First-principles data

| Crystal | Space group | Functional | Mass per unit volume [g cm⁻³] | Energy above the convex hull of competing phases [meV atom⁻¹] | Cohesion energy [eV/atom] |
|---|---|---|---|---|---|
| Cs3CuCoO5 | P-1 | r2SCAN | 4.54 | 55 | 3.77 |